Simulation summary

Within r2SCAN+rVV10, an IrAl(110)/FE-Hf₀.₅Zr₀.₅O₂(001) (Pca2_1)/IrAl(110) junction at zero bias (short circuit) (8 cation planes thick, ordered alloy, CsCl-type IrAl strained to fit the film, abrupt single-domain model, polarization counted from cubic fluorite, at the interface that the polarization points away from) (remark: not checked against measurements) is found to have an areal density of contacts from the film's Zr to the electrode's Ir of 6.3 per nm², a shortest length of contacts from the film's Zr to the electrode's Ir of 2.99 Å, a mean length of contacts from the film's Zr to the electrode's Ir of 3.29 Å, an areal density of contacts from the film's Hf to the electrode's Ir of 6.3 per nm², a shortest length of contacts from the film's Hf to the electrode's Ir of 3.00 Å and a mean length of contacts from the film's Hf to the electrode's Ir of 3.33 Å.